Simulation summary

Q: What does r2SCAN meta-GGA give for B3 Co7 Nd2 (P6/mmm, No. 191) (remark: 4f moments left out)?
A: The logarithmic volume derivative of the magnetic moment is 1.50.

Task: estimate the r2SCAN meta-GGA result for Ca1 Fe2 Ni3 (P6/mmm, No. 191).
Answer: logarithmic volume derivative of the magnetic moment 0.42 and bulk modulus 125 GPa

Q: What does r2SCAN meta-GGA give for Cr1 Se6 Ti3 (R-3, No. 148)?
A: The logarithmic volume derivative of the magnetic moment is 0.72 and the bulk modulus is 51.8 GPa.

Task: estimate the r2SCAN meta-GGA result for O6 Ru1 Sr3 (P21/c, No. 14).
Answer: logarithmic volume derivative of the magnetic moment 0.15 and bulk modulus 115 GPa

Task: estimate the r2SCAN+rVV10 result for Te4 V1 W1 (Cm, No. 8).
Answer: logarithmic volume derivative of the magnetic moment 4.99 and bulk modulus 38.6 GPa

Task: estimate the r2SCAN meta-GGA result for V3Co2Rh3 (Immm).
Answer: logarithmic volume derivative of the magnetic moment 4.71 and bulk modulus 192 GPa

Task: estimate the r2SCAN meta-GGA result for C3 Dy2 Fe17 (R-3m, No. 166) (remark: 4f moments left out).
Answer: logarithmic volume derivative of the magnetic moment 0.70 and bulk modulus 154 GPa

Task: estimate the r2SCAN meta-GGA result for As1 Mn2 V1 (Fm-3m, No. 225).
Answer: logarithmic volume derivative of the magnetic moment 1.21 and bulk modulus 59.7 GPa

Task: estimate the r2SCAN meta-GGA result for C1 Nb1 Ti2 Zn1 (P4/mmm, No. 123).
Answer: logarithmic volume derivative of the magnetic moment 2.11 and bulk modulus 171 GPa

Task: estimate the r2SCAN+rVV10 result for Cr1 Pt3 Te8 (C2/m, No. 12).
Answer: logarithmic volume derivative of the magnetic moment 0.31 and bulk modulus 39.9 GPa

Q: What does r2SCAN meta-GGA give for Hf5TiRh4 (P4/mmm)?
A: The logarithmic volume derivative of the magnetic moment is 1.31 and the bulk modulus is 166 GPa.

Task: estimate the r2SCAN meta-GGA result for Ba5 In6 Sr1 (Immm, No. 71).
Answer: logarithmic volume derivative of the magnetic moment 4.56 and bulk modulus 23.3 GPa